DFT results

Compound  Space group  Method  Result
V4AlSnC2  P-6m2  DFT (r2SCAN)  11 component of the elastic stiffness tensor in Voigt notation 324 GPa; 12 component of the elastic stiffness tensor in Voigt notation 91.6 GPa; 13 component of the elastic stiffness tensor in Voigt notation 115 GPa; 33 component of the elastic stiffness tensor in Voigt notation 312 GPa; 44 component of the elastic stiffness tensor in Voigt notation 128 GPa
SnHfSr<sub>2</sub>O<sub>6</sub>  #14  DFT (r2SCAN)  44 component of the elastic stiffness tensor in Voigt notation 96.9 GPa; 55 component of the elastic stiffness tensor in Voigt notation 91.6 GPa; 66 component of the elastic stiffness tensor in Voigt notation 91.6 GPa; 15 component of the elastic stiffness tensor in Voigt notation -0.2 GPa; 25 component of the elastic stiffness tensor in Voigt notation 0.3 GPa; 35 component of the elastic stiffness tensor in Voigt notation 0.1 GPa
CuCaSb  #194  DFT (r2SCAN)  11 component of the elastic stiffness tensor in Voigt notation 149 GPa; 12 component of the elastic stiffness tensor in Voigt notation 46.8 GPa; 13 component of the elastic stiffness tensor in Voigt notation 25.6 GPa; 33 component of the elastic stiffness tensor in Voigt notation 70.9 GPa; 44 component of the elastic stiffness tensor in Voigt notation 31.3 GPa
Bi<sub>4</sub>Pt<sub>3</sub>  #12  DFT (r2SCAN)  46 component of the elastic stiffness tensor in Voigt notation 4.5 GPa
Ga<sub>2</sub>Ni<sub>4</sub>Ca<sub>3</sub>  #12  DFT (r2SCAN)  46 component of the elastic stiffness tensor in Voigt notation 9.2 GPa
BaSr4Ca  C2/m  DFT (r2SCAN)  46 component of the elastic stiffness tensor in Voigt notation -4.4 GPa
Pt<sub>4</sub>Ba<sub>3</sub>Sb<sub>4</sub>  #71  r2SCAN+rVV10  44 component of the elastic stiffness tensor in Voigt notation 36.7 GPa; 55 component of the elastic stiffness tensor in Voigt notation 15.2 GPa; 66 component of the elastic stiffness tensor in Voigt notation 28.1 GPa
VNbO<sub>5</sub>  #129  DFT (r2SCAN)  11 component of the elastic stiffness tensor in Voigt notation 236 GPa; 12 component of the elastic stiffness tensor in Voigt notation 64.0 GPa; 13 component of the elastic stiffness tensor in Voigt notation 54.6 GPa; 33 component of the elastic stiffness tensor in Voigt notation 100 GPa; 44 component of the elastic stiffness tensor in Voigt notation 37.5 GPa; 66 component of the elastic stiffness tensor in Voigt notation 47.0 GPa
Zr<sub>4</sub>SiTe<sub>5</sub>  #12  r2SCAN+rVV10  44 component of the elastic stiffness tensor in Voigt notation 43.5 GPa; 55 component of the elastic stiffness tensor in Voigt notation 30.6 GPa; 66 component of the elastic stiffness tensor in Voigt notation 34.1 GPa; 15 component of the elastic stiffness tensor in Voigt notation 5.0 GPa; 25 component of the elastic stiffness tensor in Voigt notation -6.7 GPa; 35 component of the elastic stiffness tensor in Voigt notation -6.2 GPa
Zn<sub>4</sub>RuNb  #216  DFT (r2SCAN)  11 component of the elastic stiffness tensor in Voigt notation 298 GPa; 12 component of the elastic stiffness tensor in Voigt notation 105 GPa; 44 component of the elastic stiffness tensor in Voigt notation 73.5 GPa
NbMnRu2  P4/mmm  DFT (r2SCAN)  11 component of the elastic stiffness tensor in Voigt notation 366 GPa; 12 component of the elastic stiffness tensor in Voigt notation 132 GPa; 13 component of the elastic stiffness tensor in Voigt notation 178 GPa; 33 component of the elastic stiffness tensor in Voigt notation 353 GPa; 44 component of the elastic stiffness tensor in Voigt notation 131 GPa; 66 component of the elastic stiffness tensor in Voigt notation 107 GPa
C<sub>3</sub>H<sub>5</sub>KO<sub>4</sub>  #14  r2SCAN+rVV10  46 component of the elastic stiffness tensor in Voigt notation 0.4 GPa
AlGa<sub>3</sub>Sc<sub>3</sub>  #12  DFT (r2SCAN)  11 component of the elastic stiffness tensor in Voigt notation 157 GPa; 12 component of the elastic stiffness tensor in Voigt notation 63.1 GPa; 13 component of the elastic stiffness tensor in Voigt notation 42.6 GPa; 22 component of the elastic stiffness tensor in Voigt notation 139 GPa; 23 component of the elastic stiffness tensor in Voigt notation 62.3 GPa; 33 component of the elastic stiffness tensor in Voigt notation 147 GPa
ordered Hf<sub>0.5</sub>Zr<sub>0.5</sub>Cu<sub>2</sub>Al  #187  DFT (r2SCAN)  11 component of the elastic stiffness tensor in Voigt notation 251 GPa; 12 component of the elastic stiffness tensor in Voigt notation 94.3 GPa; 13 component of the elastic stiffness tensor in Voigt notation 85.4 GPa; 33 component of the elastic stiffness tensor in Voigt notation 250 GPa; 44 component of the elastic stiffness tensor in Voigt notation 76.7 GPa
ScCeS<sub>3</sub>  #62  DFT (r2SCAN)  11 component of the elastic stiffness tensor in Voigt notation 154 GPa; 12 component of the elastic stiffness tensor in Voigt notation 54.8 GPa; 13 component of the elastic stiffness tensor in Voigt notation 62.8 GPa; 22 component of the elastic stiffness tensor in Voigt notation 127 GPa; 23 component of the elastic stiffness tensor in Voigt notation 46.0 GPa; 33 component of the elastic stiffness tensor in Voigt notation 104 GPa
TbPdGe2  Immm  DFT (r2SCAN)  44 component of the elastic stiffness tensor in Voigt notation 57.4 GPa; 55 component of the elastic stiffness tensor in Voigt notation 36.7 GPa; 66 component of the elastic stiffness tensor in Voigt notation 51.7 GPa
IrRh<sub>4</sub>Mn  #65  DFT (r2SCAN)  44 component of the elastic stiffness tensor in Voigt notation 177 GPa; 55 component of the elastic stiffness tensor in Voigt notation 186 GPa; 66 component of the elastic stiffness tensor in Voigt notation 178 GPa
C12H14AgN3O3S  Pc  r2SCAN+rVV10  44 component of the elastic stiffness tensor in Voigt notation 8.9 GPa; 55 component of the elastic stiffness tensor in Voigt notation 22.1 GPa; 66 component of the elastic stiffness tensor in Voigt notation 7.4 GPa; 15 component of the elastic stiffness tensor in Voigt notation 16.9 GPa; 25 component of the elastic stiffness tensor in Voigt notation 2.6 GPa; 35 component of the elastic stiffness tensor in Voigt notation 14.5 GPa
NiNbTi  #69  DFT (r2SCAN)  11 component of the elastic stiffness tensor in Voigt notation 309 GPa; 12 component of the elastic stiffness tensor in Voigt notation 127 GPa; 13 component of the elastic stiffness tensor in Voigt notation 102 GPa; 22 component of the elastic stiffness tensor in Voigt notation 247 GPa; 23 component of the elastic stiffness tensor in Voigt notation 156 GPa; 33 component of the elastic stiffness tensor in Voigt notation 275 GPa
Zr<sub>5</sub>YN<sub>6</sub>  #12  DFT (r2SCAN)  46 component of the elastic stiffness tensor in Voigt notation 32.8 GPa
spinel Cr<sub>2</sub>HgS<sub>4</sub>  -  DFT (r2SCAN)  11 component of the elastic stiffness tensor in Voigt notation 118 GPa; 12 component of the elastic stiffness tensor in Voigt notation 73.6 GPa; 44 component of the elastic stiffness tensor in Voigt notation 45.1 GPa
In<sub>2</sub>Rh<sub>2</sub>Ca  #127  DFT (r2SCAN)  11 component of the elastic stiffness tensor in Voigt notation 179 GPa; 12 component of the elastic stiffness tensor in Voigt notation 99.5 GPa; 13 component of the elastic stiffness tensor in Voigt notation 75.8 GPa; 33 component of the elastic stiffness tensor in Voigt notation 179 GPa; 44 component of the elastic stiffness tensor in Voigt notation 51.0 GPa; 66 component of the elastic stiffness tensor in Voigt notation 32.3 GPa
TaMn<sub>2</sub>Te<sub>6</sub>  #12  r2SCAN+rVV10  11 component of the elastic stiffness tensor in Voigt notation 42.4 GPa; 12 component of the elastic stiffness tensor in Voigt notation 27.5 GPa; 13 component of the elastic stiffness tensor in Voigt notation 20.8 GPa; 22 component of the elastic stiffness tensor in Voigt notation 73.9 GPa; 23 component of the elastic stiffness tensor in Voigt notation 15.0 GPa; 33 component of the elastic stiffness tensor in Voigt notation 70.9 GPa
Cu<sub>6</sub>Pd<sub>6</sub>Y  #71  DFT (r2SCAN)  11 component of the elastic stiffness tensor in Voigt notation 233 GPa; 12 component of the elastic stiffness tensor in Voigt notation 118 GPa; 13 component of the elastic stiffness tensor in Voigt notation 113 GPa; 22 component of the elastic stiffness tensor in Voigt notation 242 GPa; 23 component of the elastic stiffness tensor in Voigt notation 112 GPa; 33 component of the elastic stiffness tensor in Voigt notation 268 GPa